{"formula": "AgCuIn2Sn2S8", "sg": "Imm2", "xc": "r2SCAN", "valence-band separation Ev1 − Ev2 [eV]": 0.00}
{"formula": "PbP6N12H4", "sg": "Fmm2", "xc": "r2SCAN", "valence-band separation Ev1 − Ev2 [eV]": 0.69}
{"formula": "C13H10O4", "sg": "P-1, triclinic", "xc": "r2SCAN+rVV10", "valence-band separation Ev1 − Ev2 [eV]": 0.28}
{"formula": "double perovskite DySr2SbO6", "xc": "r2SCAN", "valence-band separation Ev1 − Ev2 [eV]": 0.00}
{"formula": "wurtzite ZnPo", "xc": "r2SCAN+rVV10", "valence-band separation Ev1 − Ev2 [eV]": 0.00}
{"formula": "YHo2Li3Te6", "sg": "C2/m, monoclinic", "xc": "r2SCAN+rVV10", "valence-band separation Ev1 − Ev2 [eV]": 0.00}
{"formula": "KAuBrCl2", "sg": "C2/m", "xc": "r2SCAN+rVV10", "valence-band separation Ev1 − Ev2 [eV]": 0.00}
{"formula": "TbLiCs2Cl6", "sg": "Fm-3m, cubic", "xc": "r2SCAN+rVV10", "valence-band separation Ev1 − Ev2 [eV]": 0.00}
{"formula": "C12H9Br3N2Zn", "sg": "P-1, triclinic", "xc": "r2SCAN+rVV10", "valence-band separation Ev1 − Ev2 [eV]": 0.14}
{"formula": "K3B12H12Br", "sg": "R-3m, rhombohedral", "xc": "r2SCAN", "valence-band separation Ev1 − Ev2 [eV]": 0.00}
{"formula": "Pr3AsS5Cl2", "sg": "Cc, monoclinic", "xc": "r2SCAN", "valence-band separation Ev1 − Ev2 [eV]": 0.00}
{"formula": "hexagonal BiNa3", "sg": "P6_3/mmc, hexagonal", "xc": "r2SCAN+rVV10", "valence-band separation Ev1 − Ev2 [eV]": 0.00}
{"formula": "WNbBa2N5", "sg": "Cmc2_1, orthorhombic", "xc": "r2SCAN", "valence-band separation Ev1 − Ev2 [eV]": 0.10}
{"formula": "ZnAg2GeTe4", "sg": "I-4, tetragonal", "xc": "r2SCAN+rVV10", "valence-band separation Ev1 − Ev2 [eV]": 0.08}
{"formula": "C11H17NO", "sg": "C2, monoclinic", "xc": "r2SCAN+rVV10", "valence-band separation Ev1 − Ev2 [eV]": 0.08}
{"formula": "ScRbSiSe4", "sg": "P2_1/m, monoclinic", "xc": "r2SCAN+rVV10", "valence-band separation Ev1 − Ev2 [eV]": 0.37}
{"formula": "PaNaOS2", "sg": "Cmcm, orthorhombic", "xc": "r2SCAN", "valence-band separation Ev1 − Ev2 [eV]": 0.67}
{"formula": "C5H8N2O3", "sg": "P2_1, monoclinic", "xc": "r2SCAN+rVV10", "valence-band separation Ev1 − Ev2 [eV]": 0.01}
{"formula": "BiBa2SbO6", "sg": "Fm-3m, cubic", "xc": "r2SCAN", "valence-band separation Ev1 − Ev2 [eV]": 1.23}
{"formula": "CaGeP2", "sg": "C2/c, monoclinic", "xc": "r2SCAN", "valence-band separation Ev1 − Ev2 [eV]": 0.00}
{"formula": "Bi3O4F", "sg": "P2/c, monoclinic", "xc": "r2SCAN", "valence-band separation Ev1 − Ev2 [eV]": 0.45}
{"formula": "SrCuScTeS2", "sg": "Cmcm", "xc": "r2SCAN", "valence-band separation Ev1 − Ev2 [eV]": 0.28}
{"formula": "Ba2GeO2Te2", "sg": "P2_1/m, monoclinic", "xc": "r2SCAN+rVV10", "valence-band separation Ev1 − Ev2 [eV]": 0.22}
{"formula": "C12H9Cl4NO2", "sg": "P-1, triclinic", "xc": "r2SCAN+rVV10", "valence-band separation Ev1 − Ev2 [eV]": 0.12}